DFT results

| crystal | symmetry | system | theory | remark | result |
|---|---|---|---|---|---|
| CdMgSSe | #156 | - | DFT-PBE | - | lattice parameter a 4.227 Å; c-axis lattice parameter 6.831 Å |
| HfZr3P4I4 | #156 | - | MACE-MPA-0+D3(BJ) (machine-learned potential) | - | E_f -0.93 eV per atom |
| TiPBr | P3m1 | Ge substituting for P, 1 in 9 | r2SCAN+rVV10 | - | net magnetic moment of the simulation cell (spin only) 1 μB; maximum spin magnetic moment on a single atom 0.194 μB |
| SnSi3(11-20) surface | #160 | H-terminated 4.0 Å slab | HSE06@PBE | - | conduction band minimum below the vacuum level 2.71 eV |
| Bi4Se3SI4 | #6 | - | DFT-r2SCAN | - | E_f -0.56 eV per atom |
| Mo2NiB2 | Immm | (010) surface, 6.7 Å film | DFT (LDA) | - | work function Φ 5.37 eV |
| TiSnS3Se | P3m1 | neutral Se-on-Sn antisite, 24-atom cell, from the pure elements | DFT (LDA) | doubtful: it includes the strain energy of another functional's geometry | formation energy 1.90 eV |
| zinc blende CdS | - | N substituting for S (NS), site fraction 1/16 | MACE-MPA-0 (machine-learned potential) | - | substitutional energy 2.90 eV |
| NiCuZn2(110) surface | #47 | 6.3 Å thick film | DFT-PBEsol | - | DOS near E_F (about ±0.2 eV) 0.453 states/eV per atom |
| YSc2In2N5(110) surface | #12 | 9.4 Å thick film | SevenNet-0 (machine-learned potential) | - | surface energy γ 1.49 J/m2 |
| HfSnSi2O8 | #119 | - | DFT-PBEsol | - | elastic stiffness c33 463.1 GPa; elastic stiffness c44 98.86 GPa; ν_H 0.300; polycrystalline P-wave velocity 7.507 km/s; aggregate shear-wave velocity V_S 4.009 km/s; Debye temperature Θ_D from the average sound velocity 604.6 K |
| WSiGe | #65 | Sn substituting for Ge (SnGe), dopant: Sn, 8.33% | DFT-r2SCAN | - | DOS near E_F (about ±0.4 eV) 0.160 states/eV per atom |
| B6P(10-11) surface | #166 | 9.5 Å thick film | r2SCAN+D3(BJ) | - | work function Φ 5.95 eV |
| Sc2AlInN4 | #25 | neutral In-on-Al antisite defect (InAl), 32-atom supercell, -1.6% in-plane biaxial strain, (001)-oriented in the ordered crystal's frame | DFT-PBEsol | - | average nearest-neighbor outward relaxation at the defect site 0.128 Å; largest displacement of a host atom 0.151 Å |
| NiCu5(001) surface | #10 | 6.2 Å thick film | DFT-PBEsol | - | DOS near E_F (about ±0.2 eV) 0.540 states/eV per atom |
| LaPt2Si | R-3m | - | DFT-PBE | - | DOS near E_F (about ±0.4 eV) 0.483 states/eV per atom |